Calculated properties

TiCrAlC in P-3m1, no. 164, (10-10) surface plane, 10.3 Å thick film; DFT-PBE (remark: doubtful); density of states within about 0.2 eV of the Fermi level 0.896 states/eV per atom
Hf3Ge2 in P4/mbm, no. 127; DFT-PBEsol; density of states within about 0.2 eV of the Fermi level 0.681 states/eV per atom
bcc Cr, (110) surface plane, 8.0 Å thick film; optB88-vdW (remark: doubtful); density of states within about 0.2 eV of the Fermi level 1.082 states/eV per atom
C49 TiSi2 in Cmcm, no. 63, (001) surface plane, 8.9 Å thick film; optB88-vdW (remark: doubtful); density of states within about 0.2 eV of the Fermi level 0.360 states/eV per atom
Hf3Si2 in P4/mbm, no. 127; DFT-r2SCAN; density of states within about 0.2 eV of the Fermi level 0.625 states/eV per atom
Fe2Co4Ni, thin (100)-oriented layer, ≈10-Å-thick layer with the outermost Co substituted by Pt, indices in the ordered crystal's lattice basis; DFT-PBE; density of states within about 0.2 eV of the Fermi level 0.995 states/eV per atom; spin polarisation near the Fermi level -56.95 %; largest spin moment on one atom 2.782 μB
TiSSe in P3m1, sheet, 2 layers; MS2; density of states within about 0.2 eV of the Fermi level 0.186 states/eV per atom
YNi2B2C in I4/mmm, no. 139; DFT-PBEsol; density of states within about 0.2 eV of the Fermi level 0.468 states/eV per atom
TaNb in Cmmm; DFT-PBE; density of states within about 0.2 eV of the Fermi level 1.381 states/eV per atom; mean Fermi velocity 5.440 10⁵ m/s
hexagonal GaTe in P63/mmc; PBE+D3+SOC; density of states within about 0.2 eV of the Fermi level 0.026 states/eV per atom
InGaTe2 in R-3m, (11-20) surface, 6.3 Å film; DFT-PBE; density of states within about 0.2 eV of the Fermi level 0.281 states/eV per atom
LuGa3 in Pm-3m, no. 221, (111) surface plane, 9.6 Å thick film; DFT (LDA) (remark: doubtful); density of states within about 0.2 eV of the Fermi level 0.442 states/eV per atom
YAlGe in Cmcm, no. 63, (010) surface plane, 15.5 Å thick film; DFT-PBE (remark: doubtful); density of states within about 0.2 eV of the Fermi level 0.355 states/eV per atom
AlAs, thin (001)-oriented layer, approx. thickness 8 Å, In instead of the outermost Al; DFT-PBEsol; density of states within about 0.2 eV of the Fermi level 0.406 states/eV per atom
Cu3Al4 in C2/m, no. 12, (100) surface plane, 4.3 Å thick film; DFT-PBE; density of states within about 0.2 eV of the Fermi level 0.363 states/eV per atom
L12 TaCo3 in Pm-3m, (111) surface, 8.3 Å film; DFT-PBEsol; density of states within about 0.2 eV of the Fermi level 1.600 states/eV per atom